r²SCAN predicts that Pt substituting for Co in Mn2CoGa (space group F-43m) (1 in 8) has a lattice constant a of 5.937 Å, a mean distance from the doped site to its 8 nearest neighbours of 2.639 Å and a change in volume per atom of 2.271 %.
r²SCAN predicts that MAX-phase niobium gallium carbide has a lattice constant a of 3.139 Å and a lattice constant c of 13.55 Å. When Nb2GaC (P63/mmc) is measured, a = 3.13, c = 13.56 Å.
r²SCAN predicts that W substituting for Nb in La3NbO7 (space group C2221) (1 in 4) has a lattice constant a of 7.742 Å, a lattice constant b of 11.04 Å, a lattice constant c of 7.827 Å, a mean distance from the doped site to its 6 nearest neighbours of 1.986 Å and a change in volume per atom of -0.474 %.
r2SCAN+rVV10 predicts that GeSb₂Te₄ (GST-124) (space group R3m, no. 160) has a lattice constant a of 4.227 Å and a lattice constant c of 42.91 Å.